rev-vdW-DF2 gives the transition state for diffusion of N into the Rh(111) surface (the most weakly bound atom of an adsorbed layer of 10.6 N atoms/nm² (6 per cell), with the others left on the surface, between its most stable site up to 2.15 Å deep and that 2.15 to 4.3 Å deep) a N local-mode frequency, lower of two normal to the migration path, host frozen of 620 cm-1 and a frozen-host vibration frequency of the nitrogen atom for the harder of its two modes transverse to the path of 808 cm-1. rev-vdW-DF2 predicts that N at a subsurface interstitial site of Cu(100) (1.7 nitrogen atoms per nm², in the most stable of the sites lying 2.15 to 4.3 Å under the surface) has a ν_min(N) (lowest of 3 modes, fixed host) of 465 cm-1, a middle of the three vibrational frequencies of N (host atoms fixed) of 514 cm-1 and a vibrational wavenumber of N in the frozen host (highest of its three modes) of 519 cm-1.